- pseudobrookite TiGa2O5, (001) facet, Ga-terminated, with O beneath, from the bulk band edges: DFT-HSE06 ionization potential (IP) 7.48 eV
- CaSnO3 (R-3), Ca on Sn's site: r2SCAN with HSE06 band edges (remark: further charges may be stable) zero-phonon energy for electron capture at a centre of charge -1 2.68 eV, Franck–Condon relaxation energy on electron trapping by the -1 charge state 1.18 eV, avg. phonon energy (e⁻ capture at q = -1) 55 meV, Huang–Rhys factor (lower bound) for electron capture in the -1 charge state 21.3, classical nonradiative multiphonon (NMP) barrier for electron capture in charge state -1 0.47 eV, PL peak position for radiative electron capture by the -1 charge state 1.50 eV
- trigonal Ti6O (No. 163), dilute Mg replacing Ti (MgTi): DFT-r2SCAN (remark: with a chemical potential of -0.03 eV for the replaced atom) solution energy E_sol (elemental solute reference) 0.93 eV
- Sc5Ag4Zn (P4/mmm), (100) surface, ending in 5 Sc over Ag4Zn: DFT-r2SCAN work function Φ 3.36 eV
- karrooite (magnesium dititanate) (No. 63), vacancy on the Ti sublattice (VTi), in the growth environment that most promotes this defect: r2SCAN with HSE06 band edges (remark: further charges may be stable) energy of defect formation with the Fermi level at the gap centre 5.24 eV
- zircon (ZrSiO4), silicon–oxygen divacancy (VSi–VO): DFT-HSE06 (remark: the host may rearrange around v_O–v_Si(+1); v_O–v_Si can rearrange into a lower defect) metastable E(+/0) - E_VBM 2.59 eV, metastable E_CBM - E(+/0) 3.86 eV
- monoclinic In3AsSe3 (No. 8), P replacing Se (PSe), Wyckoff position 2a (0.68, 0, 0.53): r2SCAN+rVV10 with HSE06 band edges (remark: further charges may be stable) zero-phonon energy for electron capture at a centre of charge 0 0.44 eV, Franck–Condon relaxation energy on electron trapping by the 0 charge state 0.49 eV, avg. phonon energy (e⁻ capture at q = 0) 16 meV, Huang–Rhys factor (lower bound) for electron capture in the 0 charge state 30.6, classical nonradiative multiphonon (NMP) barrier for electron capture in charge state 0 0.00 eV
- orthorhombic WYB4 (No. 55), (100) facet, terminated by B (out of YWB), with B, YW (out of YWB), B, B, B, B, YWB, B, B, YWB and B beneath: DFT-r2SCAN outward relaxation of surface B atoms relative to the slab center -0.26 angstrom
- tetragonal SnIn2MgAs4 (No. 121): r2SCAN+rVV10 with HSE06 band edges p-type pinning energy E_pin(p) − E_VBM 0.53 eV, E_C − E_F at the n-type dopability limit -0.19 eV
- alpha-Sn2Pd, (101) facet, Sn-terminated, with 2 Sn and Pd beneath: DFT-r2SCAN work function Φ 4.36 eV
- BaSbO2Cl (Cmcm), (130) surface, ending in Cl over SbO2: DFT-r2SCAN γ_surf 0.35 J/m²
- B1 magnesium monoxide, interstitial Al atom (Al_{i}): r2SCAN with HSE06 band edges (remark: further charges may be stable) no. of unpaired e⁻ (charge +3) 0.00, no. of unpaired e⁻ (charge +2) 1, no. of unpaired e⁻ (charge +1) 0.00
- Fe(SCN)2 (C2/m): r2SCAN+rVV10 monolayer thickness between outermost atomic centers 3.23 angstrom, interlayer spacing in the crystal 5.89 angstrom, distance of closest approach between atoms of different layers 3.56 angstrom
- tetragonal Al4Co5Mn (No. 123), (001) facet, Co-terminated, with Mn beneath and, on the other side, Al-terminated, with Co beneath: DFT-r2SCAN surface energy averaged over both terminations 2.65 J/m², isotropic part of the mean tensile surface stress 3.2 N/m
- orthorhombic PtNp (No. 63), (010) facet, Np-terminated, with Pt beneath: DFT-r2SCAN γ_surf 1.04 J/m²
- ScVO2(SeO3)2 (P21/c), (011) surface, ending in half a plane of O over Se, O, O, half a plane of O and ScO: DFT-r2SCAN mean in-plane tensile surface stress 0.7 N/m
- cubic TiMnSr2O6 (No. 225), (111) facet, terminated by a half layer of Mn, with SrO3 beneath, from the bulk band edges: DFT-HSE06 electron affinity χ 2.37 eV
- wurtzite gallium monophosphide, Zn replacing Ga (ZnGa): r2SCAN with HSE06 band edges E(0/-) - E_VBM 0.06 eV, E_CBM - E(0/-) 2.11 eV; vs lab value: GaP (F-43m): defect level above the valence band = 0.07 eV (for Zn, acceptor, approximate); GaP (zincblende, F-43m): defect level above the valence band = 0.0697 eV (for Zn, shallow acceptor, Ga site)
- monoclinic Al3PdTi6 (No. 11), neutral vacancy on the Ti sublattice (VTi), 2e (0.6, 0.25, 0.23), Ti-rich environment: DFT-r2SCAN formation energy without structural relaxation 2.16 eV, change in net magnetisation 1.1 Bohr magnetons
- Ba2NiTeO6 (R-3m), (11-20) surface, ending in 2 O over Ba2NiTeO2: r2SCAN+U local moment on the nickel atoms nearest the surface 1.60 Bohr magnetons
- monoclinic ZnAsF5 (No. 15), interstitial F (F_{i}), in the growth environment that most promotes this defect: r2SCAN with HSE06 band edges E_form at the VBM (q = +1) -2.44 eV, E_form at the VBM (q = -1) 3.50 eV
- Rb2HgSnTe4 (I-42m), (101) surface, ending in half a plane of RbSn over Te: r2SCAN+rVV10 outward relaxation of surface Rb atoms relative to the slab center 0.22 angstrom, outward relaxation of surface Sn atoms relative to the slab center -0.98 angstrom
- Ta2Ni3S8 (Pbam), Ta on Ni's site, site 4g at 0.15 0.27 0, in the growth that favours it most: r2SCAN with HSE06 band edges (remark: further charges may be stable) E_form at the VBM (q = +3) 0.93 eV, E_form at the VBM (q = +1) 0.43 eV
- SrAg2NiF6 (P21/c), (001) surface, ending in 2 F over SrNi and, on the other side, ending in F over 2 Ag: r2SCAN+U surface energy averaged over both terminations 0.51 J/m², occupied surface-state energy relative to the VBM 0.36 eV, isotropic part of the mean tensile surface stress 0.4 N/m